compound & symmetry & case & method & remark & electron band mass [m₀] \\
\hline
K$_{3}$HI$_{2}$ & P4/mmm, no. 123 & - & r2SCAN+D3(BJ) & - & 0.78 \\
mercurous sulphate (Hg$_{2}$SO$_{4}$) & P2/c, no. 13 & under biaxial strain of -3% in the (001) plane & vdW-DF2 & - & 0.33 \\
WMoTe4 & Pmmn & - & r2SCAN+rVV10 & doubtful: the k-points may have missed a band edge, or a crossing of bands & 0.55 \\
ordered W$_{0.5}$Mo$_{0.5}$O$_{3}$ & P4cc, no. 103 & under biaxial strain of +2% in the (110) plane & revPBE & doubtful: the gap is so narrow that the bands may be inverted & 0.31 \\
ScGaP$_{2}$ & P3m1, no. 156 & - & PBEsol & - & 0.78 \\
Y$_{3}$GaO$_{6}$ & Cmc2$_{1}$, no. 36 & - & PBEsol & - & 0.46 \\
marcasite iron disulphide & - & under biaxial strain of +3% in the (001) plane & WC & - & 1.51 \\
KSn$_{2}$Cl$_{5}$ & I4/mcm, no. 140 & at 2 GPa & PBE & doubtful & 0.49 \\